Crystal	Symmetry	Functional	Valence-band-edge weight projected onto thallium s orbitals [%]
Br₄Na₃Tl	Pmmm	r²SCAN+rVV10	36
Tl2Hg2PdCl8	C2/m	r²SCAN+rVV10	4